bare Ru(0001) surface, surface Ru atom (bonded to 9 Ru, and to Mo of the adsorbate; level with the adsorbate-free surface's top heavy atom) beside the adsorbed product of the step MoO2Cl2 → MoO2Cl* + Cl*, surface concentration Γ = 0.99 nm⁻² | RPBE ΔSCF on r2SCAN+rVV10 geometries (remark: its lab check passed, but had no case like this; the product may have lower forms) | core-level Ru 3d5/2 binding energy (from the Fermi level, calibrated to one measured line): 279.73 eV | core-level Ru 3d5/2 binding-energy shift (relative to the substrate's own line): -0.26 eV